Computed values

PBEsol run on monoclinic ZrS2 (space group P2_1/c, No. 14), +2.4% biaxial strain in the (001) plane finished: maximum distance from Zr to its first-shell neighbors = 2.715 Å, strain along the (001) plane normal = -2.314 %
PBE run on orthorhombic Ba2ZrTiSe6 (space group Pmm2, No. 25), at 3 GPa finished: maximum distance from Zr to its first-shell neighbors = 2.643 Å, ΔV/V = -4.854 %
PBE run on KLaZrTiO6 (space group P2/m), at 4.5 GPa finished: maximum distance from Zr to its first-shell neighbors = 2.103 Å, ΔV/V = -2.639 %
PBEsol run on Ce3ZrO8 (space group C2/m), at 10 GPa finished: maximum distance from Zr to its first-shell neighbors = 2.227 Å, ΔV/V = -4.325 %
PBEsol run on orthorhombic HfZrNi2Al2 (space group Amm2, No. 38) finished: maximum distance from Zr to its first-shell neighbors = 2.994 Å
PBE run on orthorhombic Zr3S4 (space group Cmmm, No. 65), -3% biaxial strain in the (100) plane finished: maximum distance from Zr to its first-shell neighbors = 2.654 Å, strain along the (100) plane normal = 3.024 %
PBEsol run on ZrTiCu2 (space group Amm2), +0.8% biaxial strain in the (100) plane finished: maximum distance from Zr to its first-shell neighbors = 3.172 Å, strain along the (100) plane normal = -0.819 %
r2SCAN run on monoclinic HfZrTi2Mo2N6 (space group Pm, No. 6), -1% biaxial strain in the (001) plane finished: maximum distance from Zr to its first-shell neighbors = 2.256 Å, strain along the (001) plane normal = 0.857 %
PBEsol run on HfZrO4 (space group Pmmn), +1% biaxial strain in the (001) plane finished: maximum distance from Zr to its first-shell neighbors = 2.082 Å, strain along the (001) plane normal = -0.396 %
PBEsol run on orthorhombic BaSrZr2O6 (space group Amm2, No. 38) finished: maximum distance from Zr to its first-shell neighbors = 2.110 Å
r2SCAN run on orthorhombic Pb2ZrSnO6 (space group Pmm2, No. 25), -1.5% uniaxial strain along [100] finished: maximum distance from Zr to its first-shell neighbors = 2.184 Å, mean transverse normal strain = 0.416 %
PBE run on monoclinic HfZr3C2N2 (space group Cm, No. 8), -1.5% biaxial strain in the (100) plane finished: maximum distance from Zr to its first-shell neighbors = 2.339 Å, strain along the (100) plane normal = 0.902 %
PBEsol run on monoclinic HfZr5N6 (space group C2/m, No. 12), +1% biaxial strain in the (100) plane finished: maximum distance from Zr to its first-shell neighbors = 2.320 Å, strain along the (100) plane normal = -0.621 %
PBEsol run on orthorhombic CaPbZr2O6 (space group Amm2, No. 38), at 16 GPa finished: maximum distance from Zr to its first-shell neighbors = 2.093 Å, ΔV/V = -9.415 %
PBEsol run on Nb3ZrCN3 (space group Pm), -2.4% biaxial strain in the (001) plane finished: maximum distance from Zr to its first-shell neighbors = 2.254 Å, strain along the (001) plane normal = 1.302 %
r2SCAN run on monoclinic Hf5ZrN6 (space group P2/m, No. 10), +2% biaxial strain in the (001) plane finished: maximum distance from Zr to its first-shell neighbors = 2.334 Å, strain along the (001) plane normal = -1.567 %